the gas-phase dissociative ionization e⁻ + CBrI2 → CBrI⁺ + I + 2 e⁻ | PBE0-D3(BJ)//ωB97X-D3(BJ) (remark: not checked against measurements) | thermodynamic threshold energy at 0 K: 10.32 eV